Simulation summary

## orthorhombic Co₅IrNi (space group Cmmm), biaxially strained by +3% in the (100) plane
MACE-MPA-0 (machine-learned potential) results
elastic strain energy: 16.63 meV per atom
average of the two in-plane principal stresses (tension taken as positive): 6.823 GPa

## hexagonal AlAu₂Zr (space group P6₃/mmc), -2.4% equibiaxial strain in (0001), other strain components zero
MACE-MPA-0 (machine-learned potential) results
elastic strain energy: 23.58 meV per atom
average of the two in-plane principal stresses (tension taken as positive): -9.071 GPa